r2SCAN+rVV10 with HSE06 band edges run on HgMg2Te3 (space group #9), substitutional Al impurity at the Mg site, site 4a at 0 0.08 0 finished: (+1/−1) level relative to the valence band maximum = 1.88 eV, (+1/−1) level's depth below the conduction band minimum = 0.20 eV
HSE06 run on BiO(IO3) (space group Pca21), Sn on Bi's site (remark: further charges may be stable) finished: (+1/−1) level relative to the valence band maximum = 2.27 eV, (+1/−1) level's depth below the conduction band minimum = 1.27 eV
HSE06 run on Bi6WO12 (space group R-3), Pb on Bi's site finished: (+1/−1) level relative to the valence band maximum = 1.01 eV, (+1/−1) level's depth below the conduction band minimum = 2.32 eV
r2SCAN with HSE06 band edges run on BaPr2Sc2O7 (space group P42/mnm), Ba vacancy (remark: further charges may be stable; 4f levels left out) finished: (−1/−2) level relative to the valence band maximum = 1.06 eV, (−1/−2) level's depth below the conduction band minimum = 4.11 eV
HSE06 run on 2H-WS2 (space group P63/mmc), C on S's site next to a vacancy of S finished: (0/−1) level relative to the valence band maximum = 1.04 eV, (0/−1) level's depth below the conduction band minimum = 0.46 eV
r2SCAN+rVV10 with HSE06 band edges run on Sb4Se3S3 (space group #26), Se-on-Sb antisite defect, site 2b at 0.5 0.21 0.62 finished: (+1/−1) level relative to the valence band maximum = 0.78 eV, (+1/−1) level's depth below the conduction band minimum = 0.71 eV
r2SCAN with HSE06 band edges run on SrZn2O3 (space group Immm), Pr on Sr's site (remark: 4f levels left out) finished: (+1/0) level relative to the valence band maximum = 2.97 eV, (+1/0) level's depth below the conduction band minimum = 0.01 eV
HSE06 run on CdSiP2 (space group I-42d), O on P's site (remark: further charges may be stable) finished: (+1/−1) level relative to the valence band maximum = 1.73 eV, (+1/−1) level's depth below the conduction band minimum = 0.28 eV
HSE06 run on NbO(AsO4) (space group P4/n), As vacancy finished: (0/−1) level relative to the valence band maximum = 2.81 eV, (0/−1) level's depth below the conduction band minimum = 2.03 eV, (−1/−2) level relative to the valence band maximum = 2.88 eV, (−1/−2) level's depth below the conduction band minimum = 1.95 eV, (−2/−3) level relative to the valence band maximum = 2.93 eV, (−2/−3) level's depth below the conduction band minimum = 1.90 eV
r2SCAN with HSE06 band edges run on alpha-AgSbS2 (space group #15), substitutional Eu impurity at the Ag site, site 4e at 0 0.49 0.25 (remark: further charges may be stable) finished: (+1/0) level relative to the valence band maximum = 1.71 eV, (+1/0) level's depth below the conduction band minimum = 0.41 eV
HSE06 run on calcite-type ScBO3 (space group #167), substitutional C impurity at the O site finished: (−1/−2) level relative to the valence band maximum = 4.61 eV, (−1/−2) level's depth below the conduction band minimum = 1.69 eV
r2SCAN+rVV10 with HSE06 band edges run on Bi4(P2Se6)3 (space group P-1), I on Se's site, site 2i at 0.39 0.83 0.93 (remark: further charges may be stable) finished: (+1/−1) level relative to the valence band maximum = 1.40 eV, (+1/−1) level's depth below the conduction band minimum = 0.65 eV